Sn3ZnO4 [I4mm] by MACE-MPA-0+D3(BJ) (machine-learned potential) (remark: doubtful: the cell is unstable against strain in DFT) -> C11 146.0 GPa, C12 16.85 GPa, C13 20.06 GPa, C33 31.06 GPa, C44 7.38 GPa
trigonal Au-Ag-In compound Au₃AgIn [P3m1] by PET-MAD-S 1.6 (machine-learned potential) -> C11 88.49 GPa, C12 100.1 GPa, C13 67.33 GPa, C33 132.8 GPa, C44 9.76 GPa
rhombohedral yttrium orthocobaltite [R-3c] by CHGNet 0.3.0 (machine-learned potential) -> C11 146.7 GPa, C12 92.98 GPa, C13 45.96 GPa, C33 148.3 GPa, C44 -146.8 GPa, largest normal-mode wavenumber at the simulation cell's Brillouin-zone center 460.1 cm-1
cubic LaBi₃Se₄ (lanthanum bismuth selenide) [Pm-3m] by PET-OMat-S (machine-learned potential) -> C11 114.5 GPa, C12 10.82 GPa, C44 -4.89 GPa, largest normal-mode wavenumber at the simulation cell's Brillouin-zone center 124.8 cm-1
cubic CaRh₂O₄ (calcium rhodium oxide) [Fd-3m] by SevenNet-0 (machine-learned potential) -> C11 148.4 GPa, C12 155.0 GPa, C44 45.01 GPa, largest normal-mode wavenumber at the simulation cell's Brillouin-zone center 586.8 cm-1
tetragonal ordered Hf₀.₂₅Zr₀.₅Ti₀.₂₅O₂ [I-4] by PBEsol (remark: doubtful: the cell is unstable against strain in DFT) -> C11 399.7 GPa, C12 170.9 GPa, C13 96.14 GPa, C33 316.2 GPa, C44 13.76 GPa
rhombohedral ordered Mg₂AsBr₀.₂₅Cl₀.₇₅ [R-3m] by SevenNet-0 (machine-learned potential) -> C11 67.28 GPa, C12 51.99 GPa, C13 22.17 GPa, C33 80.45 GPa, C44 -7.47 GPa, largest normal-mode wavenumber at the simulation cell's Brillouin-zone center 255.5 cm-1
bcc cobalt metal by MACE-MPA-0 (machine-learned potential) -> C11 196.3 GPa, C12 209.2 GPa, C44 162.8 GPa
W4GaS8 [F-43m] by PBE -> C11 156.0 GPa, C12 70.07 GPa, C44 -0.11 GPa
tetragonal Pt-Ni-Cu-Al compound PtNiCuAl₃ [P4mm] by SevenNet-l3i5 (machine-learned potential) -> C11 127.1 GPa, C12 151.0 GPa, C13 140.9 GPa, C33 188.9 GPa, C44 52.97 GPa
tetragonal HfTi₂N₂O [I4mm] by SevenNet-0 (machine-learned potential) -> C11 404.1 GPa, C12 323.5 GPa, C13 152.1 GPa, C33 427.9 GPa, C44 -8.06 GPa
TiCuAl3 [P3m1] by EAM (force field) -> C11 37.06 GPa, C12 78.45 GPa, C13 48.93 GPa, C33 105.2 GPa, C44 4.84 GPa
rhombohedral InCu₃O₂ (indium copper oxide) [R-3m] by MACE-MPA-0 (machine-learned potential) -> C11 59.40 GPa, C12 50.10 GPa, C13 29.69 GPa, C33 43.21 GPa, C44 -4.95 GPa